According to transition-state theory on r2SCAN+rVV10 (no better than guessing on published processes), the initial uptake of GaCl3 after the inhibitor aniline (100 Pa; a layer with a one-molecule gap in each cell wherever it stays) on pristine Mo(110) compared to a-SiO₂ with a surface OH density of 4.1 per nm² (P_prec = 10 Pa) (remark: this method missed its lab check on sticking probabilities; first steps on ideal surfaces, not a film's selectivity; one patch of a glass that a learned potential made; the slab has a lower form; this approach missed its lab check on selectivity; uptake on Mo(110) may be too high) has a log10[uptake rate on Mo(110) / uptake rate on SiO₂] at 150 °C of 0.0, a log10[uptake rate on Mo(110) / uptake rate on SiO₂] at 250 °C of 0.1 and a log10[uptake rate on Mo(110) / uptake rate on SiO₂] at 350 °C of 0.4.